DFT results

r²SCAN run on 4H-silicon carbide (space group P6₃mc, No. 186), carbon-site chromium (CrC), 4H polytype, quasi-cubic (k) C site, neutral, 2 unpaired electrons, Cr relaxed off the site, like an interstitial beside a vacancy finished: length of each of the 3 shortest Cr–Si contacts, counting neighbors of Cr and of its unrelaxed position = 2.14 Å, k_stretch(Cr–Si) for the 3 nearest Si neighbouring Cr or its starting site = 15.7 eV/Å², d(Cr–C) for the nearest C atom among the neighbours of Cr and of its original site = 2.28 Å, stretching constant k(Cr–C) for the nearest C among atoms neighboring Cr or its starting site = 4.0 eV/Å², distance r(Cr–C) for the 2nd to 3rd nearest of the C atoms adjacent to Cr or to its site before relaxation = 2.30 Å, k_stretch(Cr–C) for the 2nd–3rd nearest C neighbouring Cr or its starting site = 3.4 eV/Å²